Simulation summary

Compound	System	Method	Remark	Result
HF(aq) + Sc(OH)2(NHScCl2(H2O))(H2O)(aq) → Sc(OH)2(NH2)(H2O)(aq) + ScFCl2(H2O)(aq)	1 M undissociated species in pure water, implicit solvent only	r2SCAN-D4/SMD//B3LYP-D4	checked against only a few measurements; the continuum hydrates HF too weakly	ΔG_rxn at 25 °C -103.1 kJ mol⁻¹
the aqueous reaction H2O + H16Ge10 (SMILES [GeH2]1[GeH]2[GeH2][GeH]3[GeH2][GeH]1[GeH2][GeH]([GeH2]2)[GeH2]3) → H18Ge10O (SMILES [OH][GeH2][GeH]1[GeH2][GeH]2[GeH2][GeH2][GeH2][GeH]([GeH2]1)[GeH2]2)	undissociated molecules at 1 mol/L in pure water, no explicit solvent	ωB97M-V/C-PCM//B3LYP-D4	checked against only a few measurements	ΔG_rxn at 25 °C 55.0 kJ mol⁻¹
reaction HF + Si(OH)3(SbH2) → SiF(OH)3 + SbH3 in aqueous solution	1 M undissociated species in pure water, implicit solvent only	DLPNO-CCSD(T)/CBS//B3LYP-D4 plus ωB97M-V/SMD solvation	checked against only a few measurements; the continuum hydrates HF too weakly	ΔG_rxn at 25 °C -128.7 kJ mol⁻¹
aqueous reaction S(O)2(OH)(OOH) + H15FOSi10 (SMILES O[Si]1(F)[SiH]2[SiH2][SiH]3[SiH2][SiH]([SiH2]2)[SiH2][SiH]1[SiH2]3) → H2SO4 + H15FO2Si10 (SMILES O[Si]1(F)O[SiH]2[SiH2][SiH]3[SiH2][SiH]([SiH2]2)[SiH2][SiH]1[SiH2]3)	1 M undissociated species in pure water, implicit solvent only	ωB97M-V/SMD//B3LYP-D4	checked against only a few measurements	ΔG_rxn at 25 °C -539.1 kJ mol⁻¹; change in electronic energy on reaction -543.9 kJ mol⁻¹
reaction NH2OH + SiH(SiH3)(OSiH3)2 → SiH(ONH2)(OSiH3)2 + SiH4 in aqueous solution	1 M undissociated species in pure water, implicit solvent only	PBE0-D3(BJ)/SMD//B3LYP-D4	checked against only a few measurements	ΔG_rxn at 25 °C -97.2 kJ mol⁻¹
reaction Si(NH2)2(NHSiH3)2 + H2O2 → NH3 + Si(NH2)(OOH)(NHSiH3)2 in aqueous solution	1 M undissociated species in pure water, implicit solvent only	r2SCAN-D4/SMD//B3LYP-D4	checked against only a few measurements	ΔG_rxn at 25 °C -38.9 kJ mol⁻¹
formation of SiF(OH)2(OP(O)(OH)2) and CH4 from SiF(OH)2(CH3) and H3PO4 in water	1 M undissociated species in pure water, implicit solvent only	r2SCAN-D4/SMD//B3LYP-D4	checked against only a few measurements	ΔG_rxn at 25 °C -84.6 kJ mol⁻¹
HF(aq) + Ga(OH)2(NHGaF(OH)(H2O))(H2O)(aq) → Ga(OH)2(NH2)(H2O)(aq) + GaF2(OH)(H2O)(aq)	1 M undissociated species in pure water, implicit solvent only	r2SCAN-D4/SMD//B3LYP-D4	checked against only a few measurements; the continuum hydrates HF too weakly	ΔG_rxn at 25 °C -38.1 kJ mol⁻¹
the aqueous reaction NH2OH + H16OSi10 (SMILES O[SiH]1[SiH]2[SiH2][SiH]3[SiH2][SiH]([SiH2]2)[SiH2][SiH]1[SiH2]3) → H17NO2Si10 (SMILES NO[Si]1(O)[SiH]2[SiH2][SiH]3[SiH2][SiH]([SiH2]2)[SiH2][SiH]1[SiH2]3) + H2	undissociated molecules at 1 mol/L in pure water, no explicit solvent	r2SCAN-D4/SMD//B3LYP-D4	checked against only a few measurements	ΔG_rxn at 25 °C -70.3 kJ mol⁻¹
reaction HF + Si(OH)(GeH3)2(SiH3) → SiF(OH)(GeH3)(SiH3) + GeH4 in aqueous solution	1 M undissociated species in pure water, implicit solvent only	DLPNO-CCSD(T)/CBS//B3LYP-D4 plus ωB97M-V/SMD solvation	checked against only a few measurements; the continuum hydrates HF too weakly	ΔG_rxn at 25 °C -112.5 kJ mol⁻¹
reaction H2O2 + Zn(OH)(SH)(H2O)2 → H2O + Zn(OH)(OSH)(H2O)2 in aqueous solution	1 M undissociated species in pure water, implicit solvent only	DLPNO-CCSD(T)/CBS//B3LYP-D4 plus ωB97M-V/SMD solvation	checked against only a few measurements	ΔG_rxn at 25 °C -158.6 kJ mol⁻¹
aqueous reaction H3PO4 + In(OH)2(NHInF2(H2O))(H2O) → P(O)(OH)2(OInF2(H2O)) + In(OH)2(NH2)(H2O)	1 M undissociated species in pure water, implicit solvent only	ωB97M-V/C-PCM//B3LYP-D4	checked against only a few measurements	ΔG_rxn at 25 °C -21.7 kJ mol⁻¹
the aqueous reaction H10F2N4Si4 (SMILES F[Si]1(F)N[SiH2]N[SiH2]N[SiH2]N1) + H2O → SiF2(OH)(NHSiH2NHSiH2NHSiH2NH2)	undissociated molecules at 1 mol/L in pure water, no explicit solvent	ωB97M-V/C-PCM//B3LYP-D4	checked against only a few measurements	ΔG_rxn at 25 °C -20.2 kJ mol⁻¹
reaction HF + SiH2(NH2)(SiH3) → SiH2F(NH2) + SiH4 in aqueous solution	1 M undissociated species in pure water, implicit solvent only	ωB97M-V/C-PCM//B3LYP-D4	checked against only a few measurements	ΔG_rxn at 25 °C -157.0 kJ mol⁻¹
aqueous reaction H2O + Si(OH)3(Si(OH)3) → SiH(OH)3 + Si(OH)4	1 M undissociated species in pure water, implicit solvent only	r2SCAN-D4/SMD//B3LYP-D4	checked against only a few measurements	ΔG_rxn at 25 °C -137.9 kJ mol⁻¹
the aqueous reaction SiF3(SiH2CH3) + H2O2 → SiF3(OSiH2CH3) + H2O	undissociated molecules at 1 mol/L in pure water, no explicit solvent	DLPNO-CCSD(T)/CBS//B3LYP-D4 plus ωB97M-V/SMD solvation	checked against only a few measurements	ΔG_rxn at 25 °C -559.4 kJ mol⁻¹